compound & symmetry & system & method & remark & directionally averaged hole effective mass (harmonic mean) [m_e] \\
\hline
WSi2O6 & No. 21 & - & DFT (LDA) & doubtful: the gap is so narrow that the bands may be inverted & 1.182 \\
HgZnPI & No. 25 & - & DFT (LDA) & - & 0.341 \\
W2Mo2Se7Te & No. 6 & - & GFN1-xTB (tight binding) & - & 0.775 \\
wurtzite MgO & No. 186 & +1.8% shear strain between [1-100] and [0001] & DFT (LDA) & - & 1.002 \\